Computed values

Calculations on BaScF5 (space group Immm) with r²SCAN yield an atomic volume of 19.4 A^3/atom.
Calculations on La₃NSe₂ (space group C2/c) with r2SCAN+rVV10 yield an atomic volume of 24.7 A^3/atom.